Fe3CoNi4 (P4/mmm) by DFT-PBEsol → magnetic moment 1.5 μB per atom
Y4Sb3S (Pmm2) by DFT (r2SCAN) → formation energy per atom -1.5 eV atom⁻¹
Pb5SnTe6 (C2/m) by MACE-MPA-0 (machine-learned potential) → atomic volume 35 Å3/atom
Fe5Co4Pt (P4/mmm), +2.4% uniaxial strain along [001] by DFT-PBEsol → unit cell dimension a 2.725 angstrom, c 15.47 angstrom, mass per unit volume 10.27 g/cm3, average nearest-neighbour interatomic distance 2.444 angstrom, shortest Pt–neighbor distance in the first coordination shell 2.667 angstrom, maximum distance from Pt to its first-shell neighbors 2.725 angstrom
2H-YCuO2 by DFT-PBEsol (remark: doubtful: two programs disagree under PBEsol) → extinction coefficient at 193 nm 0.738
Li2TiBr6 (P-31m) by r2SCAN+D3(BJ) → atomic volume 25 Å3/atom
Sc4NbP5 (Immm) by hybrid DFT (HSE06) → DOS within ~0.2 eV of EF 0.183 states/eV per atom
CaCu2Sn2 (C2/m) by DFT (r2SCAN) → atomic volume 21 Å3/atom